Compound  Space group  System  Functional  Remark  Result
theta-Al2O3  -  H interstitial (H_i), charge -1, Cs symmetry, local vibrational mode: the 2nd highest of 3  PBEsol at r²SCAN's lattice  -  harmonic frequency ω 1732 cm-1
gaseous SiMe(NH2)2  -  name: diamido(methyl)silicon  G0W0@ωB97X-D3(BJ)//ωB97X-D3(BJ)  not checked against measurements  negative of the energy of occupied level 1 relative to vacuum, counted from the highest, degenerate levels grouped 7.1 eV; negative of the energy of occupied level 2 relative to vacuum, counted from the highest, degenerate levels grouped 9.7 eV; negative of the energy of occupied level 3 relative to vacuum, counted from the highest, degenerate levels grouped 10.0 eV; negative of the energy of occupied level 4 relative to vacuum, counted from the highest, degenerate levels grouped 10.4 eV; negative of the energy of occupied level 5 relative to vacuum, counted from the highest, degenerate levels grouped 11.0 eV; negative of the energy of occupied level 6 relative to vacuum, counted from the highest, degenerate levels grouped 11.8 eV
clean Si(111) surface in its 2×2 reconstruction with adatoms  -  band of the antisymmetric B-H stretch of BH3 bonded to Si (2 modes per cell) at the reacting site after the step B2H6(g) → BH3* + BH3(g) (at an adatom and the nearest rest atom (bare Si and bare Si)), A_cell = 1.5 nm²  r²SCAN+rVV10  not checked against measurements; the product may have lower forms  infrared band strength per cell for out-of-plane polarisation 0.0 km/mol
amorphous multicomponent oxide with In, Ga and Zn cations in a mole ratio of 2:1:2  -  Zn atom (neighbours O at 1.87, 1.94 and 2.01 Å; H at 1.62 Å; nearest metal Zn at 2.70 Å; 1.62 Å from the defect) at an O vacancy holding two H (charge 0; as two H on metals; the missing O was bonded to 2 In and 1 Zn; nearest metals Zn at 2.0 Å, In at 2.1 Å, Zn at 2.9 Å, In at 3.1 Å and Zn at 3.4 Å)  LAK ΔSCF on r²SCAN geometries  not checked against measurements; a learned potential made the glass; includes a lasting rearrangement of the glass  Zn 2p binding energy relative to the average for zinc in the defect-free film -0.22 eV
Si2N2O  Cmc21  F on O's site, net spin 1 μB at charge 0 and 0 μB at charge -1, in a metastable form at charge -1  r2SCAN  one charge is never the lowest (negative U); such values missed their lab check  reorganization energy in charge state 0, from the optimized geometry of charge state -1 1.40 eV; mean number of phonons emitted (Huang–Rhys factor) on relaxing in charge state 0 from the charge -1 geometry 33; accepting-mode phonon energy ħΩ for charge state 0, along the 0/-1 configuration coordinate 38 meV; reorganization energy in charge state -1, from the optimized geometry of charge state 0 1.39 eV; mean number of phonons emitted (Huang–Rhys factor) on relaxing in charge state -1 from the charge 0 geometry 31; accepting-mode phonon energy ħΩ for charge state -1, along the 0/-1 configuration coordinate 39 meV
o-HfO2  Pca21  Y dopant on a Hf site paired with a Ta dopant on a Hf site (Y_Hf–Ta_Hf), charge -1, spin 1/2, about C1 symmetry, nucleus: Ta with 7 O at 1.95 to 2.29 Å, part of the defect and with the most spin  DD-PBE0 on HSE06 geometries  transition-metal guests' couplings missed their lab check; the electron may be partly the host's own; the orbital term is left out, and may be large; the isotropic part lacks core polarization  A_dip(¹⁸¹Ta) (A∥ = A_iso + 2A_dip) -76.5 MHz
reaction Pt(acac)2(g) + 19 O3(g) → Pt(s) + 6 CO2(g) + 4 CO(g) + 19 O2(g) + 7 H2O(g)  -  acac: acetylacetonate  ωB97M(2) with measured sublimation enthalpies  the same calculation in ωB97M-V missed its lab check  reaction enthalpy ΔH at T = 298 K -74.52 eV
Ta-site Zn in amorphous Ta75Si25  -  averaged over sites  r2SCAN  not checked against measurements; a learned potential made the glass  E_sub with μ_Zn and μ_Ta set to the bulk elements 0.49 eV
bare tetragonal SrTiO3(001), SrO-ended  -  etch step CCl4(g) → CCl3 (on 1 Sr) + Cl (on 2 Sr), where the CCl3 is held only through its Cl, with no bond from its C to the surface (CCl4 breaking its C-Cl bond), 1.21 nm² cell  transition-state theory on r²SCAN+rVV10  not checked against measurements; a structure isn't fully relaxed; the path was followed in a higher electronic state  log10 of the reaction rate per free site (s⁻¹) from the gas at 1 Torr and 250 °C -1.8; log10 of the reaction rate per free site (s⁻¹) from the gas at 1 Torr and 600 °C 0.1; log10(k/s⁻¹) from the adsorbed state at 25 °C -5.5; log10(k/s⁻¹) from the adsorbed state at 250 °C 2.7; log10(k/s⁻¹) from the adsorbed state at 600 °C 7.0
amorphous gallium zinc oxide with an atomic Ga:Zn ratio of 2:1  -  Ga atom (bonded to 5 O; to 4 O without the defect; 3.75 Å from the defect) at an O vacancy (charge +2; the missing O was bonded to 2 Ga and 1 Zn; nearest metals Ga at 1.9 Å, Ga at 2.0 Å, Zn at 2.0 Å, Zn at 3.2 Å and Ga at 3.3 Å)  LAK on r²SCAN geometries  such values missed their lab check; a learned potential made the glass; includes a lasting rearrangement of the glass; the sign means little, as η is near 1  NQCC C_Q for Ga-71 13.6 MHz
breaking of the Ge–O bond of cluster Ge(GeH3)3–OGeH3 (model of the native oxide on germanium) by HCl in water  -  3 more waters included explicitly, 1 mol dm⁻³ etchant with its components already associated, proceeds associatively  r²SCAN-D4/SMD//B3LYP-D4  this method missed its lab check; no saddle was found, so a constrained structure stands in for it  G_rel of the 1st TS (forming Ge–Cl bond, 25 °C, zero at separated reactants) 39.6 kJ mol⁻¹; Gibbs energy of the Ge–O cleavage transition state (TS2) at 25 °C measured from the reactants at infinite separation 4.2 kJ mol⁻¹
diamond-cubic Ge  Fd-3m  Al on Ge's site next to Sb on Ge's site, at the measured lattice, charge 0, atom: Sb with 3 Ge at 2.61 Å and 1 Al at 2.63 Å, part of the defect  r2SCAN  -  ground-state partial charge on antimony from Bader analysis -0.38 e
a single Pt adatom at an A step (with a square microfacet) of Ir(111)  -  -  transition-state theory on PBEsol with r²SCAN+rVV10's prefactor  the same calculation in r2SCAN+rVV10 missed its lab check on barriers  hopping rate per path for step descent at 25 °C 400000 s⁻¹; hopping rate per path for step descent at 100 °C 8.4e+06 s⁻¹; hopping rate per path for step descent at 250 °C 2.7e+08 s⁻¹; hopping rate per path for step descent at 400 °C 1.9e+09 s⁻¹
CH3CH2I adsorbed on Ru(0001) precovered with 4.9 I per nm²  -  1.02 nm² cell  optB88-vdW//rev-vdW-DF2  the same calculation in rev-vdW-DF2 missed its lab check on clean surfaces  adsorption energy E_ads (negative = bound) -0.76 eV; change in adsorbate binding energy from the clean surface (positive = weakened, negative = strengthened) 0.63 eV
amorphous In-Zn oxide (In:Zn = 1:5)  -  O atom (bonded to 2 In and 2 Zn; 3.97 Å from the defect) at interstitial H (charge +1; as a hydroxyl; nearest metals Zn at 2.3 Å, Zn at 2.4 Å, Zn at 2.8 Å, Zn at 2.8 Å and Zn at 2.8 Å)  r2SCAN  not checked against measurements; a learned potential made the glass; without the cell's charged background, about 0.2 eV higher per unit of positive charge; with the core hole its sign may differ  initial-state contribution to the O 1s binding energy shift from the average over O atoms in the defect-free film -0.70 eV; initial-state O 1s core-level binding energy shift relative to the same atom in the defect-free structure 0.03 eV
the reaction HI* → H* + I* on Si-terminated tetragonal WSi2(112) precovered with 14.5 F per nm²  -  1.24 nm² cell  rev-vdW-DF2  this method missed its lab check on clean surfaces' barriers; the layer has a lower arrangement that the search missed; the surface itself rearranges; counts from the reactant's rearranged layer; the top may be too high, as its layer is in a higher form than the reactant's; may include a further rebuilding of the surface  transition-state energy referenced to the vapor-phase reactant 0.36 eV; change in transition-state energy from the clean surface, with both energies relative to the gas 0.70 eV